Computed values

Compound & Case & Method & Remark & Shortest bond from adsorbate Zr to surface O [angstrom] & Shortest bond from adsorbate N to surface Ti [angstrom] & Largest adsorption-induced change in Zr-N bond length [angstrom] & Largest adsorption-induced change in C-N bond length [angstrom] & Largest adsorption-induced change in C-H bond length [angstrom] \\
\hline
Zr(NEtMe)4 adsorbed on bare rutile TiO2(110) & coverage 0.65 per nm², intact & r2SCAN+rVV10 & partly dissociated, with a bond stretched by over 18%; at best metastable, as a reacted form is lower in r2SCAN+rVV10; a bond of the surface opens & 2.28 & 2.08 & 0.478 & 0.045 & -0.012 \\